Calculated properties

Compound	Space group	Functional	Total magnetic moment per atom [Bohr magnetons per atom]
PuMg2Bi2	P-3m1	r2SCAN+rVV10	1.20
Ba5Nb5O14	P2/m	r²SCAN	0.02
Cu3Mn4O12	#71	r2SCAN+U	0.05
Y6RuTe5	#12	r2SCAN+rVV10	0.00
Ca2FePt3Si4	P-4m2	r²SCAN	0.00
Rb3Zn2CoF9	#164	r2SCAN+U	0.00
C18H12MnNO7	#2	r2SCAN+rVV10	0.00
CuNpCl5	#15	r2SCAN+rVV10	0.43
TiPd2Zn3	P4mm	r²SCAN	0.00
Ti4Fe5Al	P4/mmm	r²SCAN	0.00
Ni2IrSe6	#12	r2SCAN+rVV10	0.00
Li3PdIn2O6	#12	r²SCAN	0.00